formula, case, theory, remark, specific surface energy (mean of both faces) [J/m²]
unsupported (011) nanosheet comprising 16 cationic layers of m-Hf0.5Zr0.5O2 (P21/c), "bare, with alternating planes of hafnium and zirconium", PBEsol in Quantum ESPRESSO on r2SCAN+rVV10 geometries, not checked against measurements, 1.6